Simulation summary

| crystal | symmetry | system | experimental value | method | remark | result |
|---|---|---|---|---|---|---|
| CoAuSn4 | P4/mmm | (101) surface, 3.7 Å film | - | DFT (PBEsol) | - | surface energy 0.66 J/m2 |
| Mo1 Rh2 | No. 62 | (100) slab, 9.4 Å thick | - | HSE06 hybrid DFT | - | work function 4.66 eV |
| Cr3 Mg1 S8 V1 | No. 160 | tin incorporated on the chromium sublattice, 1 in every 6 substituted | - | DFT (PBEsol) | - | substitution energy 0.77 eV |
| B2 ScZn | Pm-3m | (110) surface, 11.7 Å film | - | DFT (PBEsol) | - | density of states within about 0.2 eV of the Fermi level 1.034 states/eV per atom |
| Ni1 Pd1 Rh4 Ti2 | No. 65 | - | - | r2SCAN meta-GGA | - | volume 13.7 Å³/atom |
| O4 Ru1 Ta1 | No. 109 | (100) slab, 10.2 Å thick | - | MACE-MPA-0 (machine-learned potential) | - | surface energy 0.96 J/m2 |
| Ga1 Sb3 Zr2 | No. 115 | niobium incorporated on the zirconium sublattice, 1 in every 8 substituted | - | r2SCAN meta-GGA | - | lattice constant a 3.916 Å; lattice constant c 8.724 Å; mean distance from the doped site to its 9 nearest neighbours 2.951 Å; change in volume per atom -1.292 % |
| ordered Hg0.125Zn0.875S0.875Te0.125 | No. 6 | chlorine incorporated on the sulfur sublattice (site 4 of 7), 14.3% Cl doping | - | HSE06 hybrid DFT | - | theoretical widest gap near the Fermi level 0.495 eV; theoretical gap between filled and empty levels 0.000 eV |
| Ag2 Cu4 Ni1 | No. 107 | - | - | MACE-MPA-0 (machine-learned potential) | - | volume 13.6 Å³/atom |
| FeTi2O5 | P-1 | F substituting for O (next to 2 Fe and 2 Ti), 1 in 20 | - | r2SCAN meta-GGA | - | net spin moment of the cell 1 μB; largest spin moment on one atom 3.578 μB |
| Au1 Pd5 Sr8 | No. 82 | potassium incorporated on the strontium sublattice (next to 1 Au and 2 Pd), 1 in every 16 substituted | - | HSE06 hybrid DFT | - | density of states within about 0.4 eV of the Fermi level 0.387 states/eV per atom |
| Ag4 Ge2 Sc3 | No. 157 | neutral interstitial nitrogen, 27-atom supercell, referenced to the pure elements | - | r2SCAN+SOC | doubtful: it includes the strain energy of another functional's geometry | defect formation energy -0.46 eV |
| F6 Mg1 Pb1 | No. 148 | (11-20) slab, 5.3 Å thick | - | r2SCAN+SOC | - | ionization energy 9.80 eV |
| Hf1 Nb6 Ta1 | No. 38 | neutral niobium vacancy (site 4 of 4), calculated in a cell of 32 atoms | - | N12 | - | density of states within about 0.4 eV of the Fermi level 1.380 states/eV per atom |
| Ir | - | thin (0001)-oriented layer, slab thickness of about 13 Å | - | DFT (PBEsol) | - | lattice constant a 2.710 Å; mean distance to the nearest neighbour 2.672 Å; height between the outermost atoms 10.92 Å |
| In3 Mg2 Pd4 | No. 164 | (11-20) slab, 4.5 Å thick | - | vdW-DF2 | - | work function 4.37 eV |
| Ba2Au3Sn4Ge | P-4m2 | neutral Ba vacancy, 30-atom cell, from the pure elements | - | DFT-LDA | doubtful: it includes the strain energy of another functional's geometry | defect formation energy 3.77 eV |
| Cu1 In2 P1 Se2 | No. 119 | zinc incorporated on the copper sublattice, 1 in every 5 substituted | - | r2SCAN+D3(BJ) | - | substitution energy 0.02 eV |
| C2 Mg1 | No. 136 | tin incorporated on the magnesium sublattice, 1 in every 8 substituted | - | r2SCAN meta-GGA | - | substitution energy 4.55 eV |
| In3Ga2Te5 | C2/m | (100) surface, 10.9 Å film | - | DFT-LDA | - | work function 4.49 eV |
| Cu5 Pt1 Zn6 | No. 71 | neutral copper-on-zinc antisite (next to 7 Cu, 1 Pt and 4 Zn), calculated in a cell of 36 atoms | - | HSE06 hybrid DFT | - | density of states within about 0.4 eV of the Fermi level 0.223 states/eV per atom |
| Ni1 Ru1 Si2 Ta2 | No. 160 | neutral silicon interstitial, 24-atom supercell, referenced to the pure elements | - | DFT-LDA | doubtful: it includes the strain energy of another functional's geometry | defect formation energy 1.03 eV |
| Nb2WMo | P4/mmm | neutral Mo vacancy, 32-atom cell | - | r2SCAN meta-GGA | - | mean outward shift of the defect site's first shell of neighbours -0.044 Å; largest shift of a host atom 0.044 Å |
| DyRh2Si2 | I4/mmm | - | ordered moment = 9.9 μB (for Dy, neutron diffraction) | PBEsol+U | - | density of states within about 0.2 eV of the Fermi level 1.153 states/eV per atom; spin polarisation near the Fermi level -65.66 %; largest spin moment on one atom 4.508 μB |